DFT results

HSE predicts that the (100) surface of Hf4TiC5 (I4/m) (10.8 Å film) has an electron work function of 3.91 eV.

PBEsol+D3 gives a neutral P-on-Al antisite defect (next to 4 P) in trigonal Ga<sub>2</sub>Al<sub>2</sub>P<sub>3</sub>As (P3m1) (pure-element reservoirs, 32-atom supercell) (remark: doubtful: it includes the strain energy of another functional's geometry) an energy of formation of 2.49 eV.

PET-OMAD-S (machine-learned potential) predicts that a neutral Pd monovacancy in trigonal PdAg<sub>5</sub>Sn<sub>2</sub> (P3m1) (pure-element reservoirs, 32-atom supercell) has an energy of formation of 1.08 eV.

GGA-PBEsol gives a Li_Mg center (next to 12 Mg) in Mg14YMn (P-6m2) (1 in 42) an a-axis lattice constant of 6.394 angstrom, a unit cell dimension c of 10.14 angstrom, an average nearest-neighbor distance at the 12-coordinate dopant site of 3.156 angstrom and an atomic volume change ΔΩ/Ω<sub>0</sub> of -0.302 %.

TASK gives Bi on the Te site (site 1 of 4) in trigonal Zr<sub>2</sub>TaNbTe<sub>8</sub> (P-3m1) (1 of 24 replaced) an average DOS within approximately ±0.4 eV of the Fermi level of 0.415 states/eV per atom.

HSE predicts that the (100) face of tetragonal Co<sub>2</sub>NiAl<sub>5</sub> (I4mm) (t<sub>film</sub> = 5.9 Å) has an electron work function of 4.61 eV.

GGA-PBEsol predicts that monoclinic Pt<sub>8</sub>Sb (C2/m) has an average DOS within approximately ±0.4 eV of the Fermi level of 0.954 states/eV per atom.

HSE gives a neutral Sr-on-Ba antisite defect (site 2 of 2) in rhombohedral Ba<sub>4</sub>SrTe<sub>5</sub> (R-3m) (30-atom supercell) a calculated widest gap in the density of states around E<sub>F</sub> of 2.357 eV and a calculated energy of the lowest unoccupied state relative to the highest occupied state of 2.357 eV.